Computed values

1. C₂Si₃Sn [P3m1]: r2SCAN+SOC average volume per atom 15.3 Å3/atom
2. Na₂Se₄SnZn [I4̄2m], P = 1 GPa: r²SCAN directional harmonic mean hole mass ⟨1/mh*⟩⁻¹ 0.628 m0
3. Co₆IrNb [P4/mmm]: PBEsol average volume per atom 11.4 Å3/atom
4. Cr4Al2SiC [P-6m2]: MACE-MPA-0 (machine-learned potential) average volume per atom 12.0 Å3/atom